Calculated properties

Q: What does DFT (r2SCAN) give for Au4PtPd3 (I4/mmm)?
A: The field gradient Vzz (Pt) is -6.21 ×10²¹ V/m², the field gradient's asymmetry (Pt) is 0.00, the field gradient Vzz (Au) is 2.11 ×10²¹ V/m², the field gradient's asymmetry (Au) is 0.63, the quadrupole coupling size (Au) is 27.9 MHz and the highest NQR line (Au) is 14.8 MHz.

Q: What does r²SCAN + spin-orbit coupling give for Zn2Rh3Fe (P4/mmm)?
A: The orbital moments (spins along c, Fe) is 0.059 μB and the orbital moments (spins along a, Fe) is 0.057 μB.